First-principles data

- Pd5Si in Cmcm, No. 63, neutral palladium monovacancy (next to 12 Pd), 36-atom host supercell, Si-rich regime: r2SCAN defect formation energy 0.73 eV
- IrPt2Zr in P4/mmm, No. 123, neutral interstitial nitrogen atom, relative to the pure elements, supercell of 32 atoms: PET-OMat-S (machine-learned potential) defect formation energy 1.91 eV
- LiNaNb2Se4 in P-3m1, No. 164, neutral niobium monovacancy, relative to the pure elements, supercell of 32 atoms: HSE06 (remark: doubtful: it includes the strain energy of another functional's geometry) defect formation energy 4.42 eV
- Ca2Rh6B in Fm-3m, neutral Rh vacancy, 36-atom cell, from the pure elements: PBEsol defect formation energy 1.30 eV